Calculated properties

Calculations on Co₂PdZn₂ (P4₁2₁2, #92) with DFT-r2SCAN yield an E_form of -0.14 eV per atom. Calculations on Li₆MnO₄ (Pnma, #62) with r2SCAN+U yield an E_form of -1.99 eV per atom. With DFT-r2SCAN, we obtain for Cu₅InO₄ (P2/c, #13) a theoretical direct band gap of 0.18 eV. Calculations on TaOsIr (Cmcm) with DFT-r2SCAN yield a rigidity modulus of 134 GPa and an E of 353 GPa. Calculations on CaAu₃BiF₂ (P4mm, #99) with DFT-r2SCAN yield a ρ_calc of 11.18 g/cm³, an energy above the lowest-energy combination of other phases of 219 meV per atom, an E_coh per atom of 3.95 eV per atom and a density of states at the Fermi level of 0.27 per eV per atom. With r2SCAN+rVV10, we obtain for WAsO₄ (P3, #143) a theoretical energy band gap of 0.00 eV. Calculations on SrFeN2 (P21/c) with DFT-r2SCAN yield an E_form of -0.56 eV per atom. With DFT-r2SCAN, we obtain for ZrFeSb (F4̄3m, #216) a volume of 19.6 A^3/atom.